First-principles data

We ran PBEsol (partly with r²SCAN force constants) + T-matrix and Boltzmann transport on Mo on Si's site in 3C-SiC (F-43m) (neutral, 2 unpaired electrons, 1e20 defects/cm³) (remark: the same calculation in r2SCAN missed its lab check; leaves out scattering by the defect's spin or reorientation; from a small supercell, whose images affect the defect strongly) and found that its mean phonon-defect scattering rate (2 THz) is 1.0 ns⁻¹, its mean phonon-defect scattering rate (3 THz) is 17 ns⁻¹, its mean phonon-defect scattering rate (4 THz) is 630 ns⁻¹, its mean phonon-defect scattering rate (6 THz) is 66 ns⁻¹, its mean phonon-defect scattering rate (8 THz) is 86 ns⁻¹ and its mean phonon-defect scattering rate (12 THz) is 82 ns⁻¹.